First-principles data

Formula & Case & Method & Remark & Result \\
\hline
Si(100)-(2×1):H, one H per surface dimer atom & reaction Si-H* + Si(nPr)(OMe)3 → Si-Si(nPr)(OMe)2* + MeOH (ligand exchange on a hydrogen-ended surface), 1.18 nm² slab cell & HSE06-D3(BJ)//r²SCAN+rVV10 & not checked against measurements & precursor-state adsorption energy before reaction (negative = bound) -0.63 eV; ΔE_rxn from the separated reactants to the separated products 0.30 eV; energy of the adsorbed products relative to the separated reactants, before desorption -0.01 eV; desorption energy E_des (gaseous product) 0.32 eV \\
α-cristobalite SiO₂(101) with 4.9 Q3 silanols (single Si-OH) per nm² & reaction O-H* + MoOCl4 → O-MoCl4(OH)* (addition across a double bond), 1.63 nm² slab cell & ωB97M-V//r²SCAN+rVV10 & not checked against measurements & precursor-state adsorption energy before reaction (negative = bound) -0.97 eV; E_rxn (product vs. separated reactants) -0.04 eV \\